First-principles data

Crystal	Space group	Theory	Layer spacing in the crystal [Å]	Shortest contact between layers [Å]
C5H3CuN5O2	No. 15	r2SCAN+rVV10	6.29	2.44